First-principles data

Crystal  Space group  Case  Method  Remark  Result
Nb$_3$Te(100)/Sb$_2$S$_3$(100) Schottky contact  -  -  r2SCAN+rVV10 with HSE06 band edges  this method failed a lab check: a barrier's change between two metals on one substrate  n-type Schottky barrier 0.602 eV; p-type Schottky barrier 1.18 eV
Mn$_4$FeCo$_3$  Immm, orthorhombic  (114)-oriented surface  r2SCAN  -  E$_{vac}$ − E$_F$ 4.66 eV
SmSF(001) on top of K$_2$S(111)  -  -  r2SCAN+rVV10  -  separation work 0.244 J/m^2; closest atomic contact across the interface 3.33 angstrom; potential step due to the interface dipole 1.66 eV
Rb$_2$CaH$_4$(001) on top of ZrS$_2$(0001)  -  -  r2SCAN+rVV10  -  separation work 0.275 J/m^2; closest atomic contact across the interface 3.47 angstrom; potential step due to the interface dipole -1.33 eV
LaZn$_5$(11$\bar{2}$1)/Mg$_2$SiO$_4$(010) Schottky contact  -  -  r2SCAN+rVV10 with HSE06 band edges  this method failed a lab check: a barrier's change between two metals on one substrate  n-type Schottky barrier 2.48 eV; p-type Schottky barrier 4.30 eV
P63/mmc Ti(10-10) on P4/nmm LaCuOSe(101)  -  -  r2SCAN+rVV10  this method failed a lab check: work of separation  separation work 2.45 J/m^2
Au(100) on top of RuTe$_2$(100)  -  -  r2SCAN+rVV10  -  closest atomic contact across the interface 2.65 angstrom; potential step due to the interface dipole 0.582 eV
PbS(110) on top of La$_2$Zr$_2$O$_7$(110)  -  -  r2SCAN+rVV10  -  separation work 0.572 J/m^2; closest atomic contact across the interface 2.22 angstrom; potential step due to the interface dipole 0.208 eV
I4/mcm CuAl2(211) on P63/mmc TlInS2(0001)  -  -  r2SCAN+rVV10  this method failed a lab check: work of separation  separation work 0.458 J/m^2
Cr$_3$C(010) on top of bcc W(110)  -  -  r2SCAN+rVV10  -  separation work 6.52 J/m^2; closest atomic contact across the interface 2.44 angstrom; ΔΦ (Cr$_3$C relative to W) -0.716 eV
GdSb(100) on top of PbS(100), fit 2  -  -  r2SCAN+rVV10  -  closest atomic contact across the interface 2.86 angstrom; potential step due to the interface dipole 0.174 eV
Y3Ti on amorphous ZrO2  -  -  r2SCAN with HSE06 band edges  a learned potential made the glass; doubtful  p-type Schottky barrier 4.36 eV